First-principles data

| formula | space group | case | method | result |
|---|---|---|---|---|
| orthorhombic LaTi2CoIr | Cmcm, No. 63 | - | HSE06 hybrid DFT | density of electronic states g(E) within roughly 0.4 eV on either side of the Fermi level 0.712 states/eV per atom; G_Hill 25.78 GPa; modulus of elasticity (Hill average) 72.45 GPa; highest zone-center phonon frequency of the computed cell 319.4 1/cm; ν (Hill average) 0.405; isotropic aggregate VP 4.314 km s⁻¹ |
| Hf2ZrTi3Nb3Ga3 | Cmm2 | - | HSE06 hybrid DFT | density of electronic states g(E) within roughly 0.4 eV on either side of the Fermi level 0.815 states/eV per atom; ΔH_mix relative to HfTiNbGa (P4mm) and ZrTiNbGa (P4mm) 0.339 meV per atom |
| Mg3Pb4S7 | R-3m | +0.75% uniaxial strain along [0001] | DFT (PBEsol) | density of electronic states g(E) within roughly 0.4 eV on either side of the Fermi level 0.049 states/eV per atom; E_strain 0.312 meV per atom; longitudinal stress in uniaxial tension (+) or compression (−) 0.596 GPa |
| orthorhombic CoNiGaHg | Pmmm, No. 47 | - | rev-vdW-DF2 | density of electronic states g(E) within roughly 0.4 eV on either side of the Fermi level 0.740 states/eV per atom |